Simulation summary

a free-standing Hf0.5Zr0.5O2 slab (parent phase: polar orthorhombic Pca21, orientation: (100), cation layers: 6) (both faces modified, each with 1 × (2 F replacing one O) per 26 Å² cell, Hf and Zr occupying alternate planes, polar along c) was studied in LDA on r2SCAN+rVV10 geometries (remark: not checked against measurements; the bare film is only metastable), where its reaction energy ΔE_r of the pristine film with HF, releasing H2O, per O replaced by 2 F (negative if favourable) equals -2.832 eV.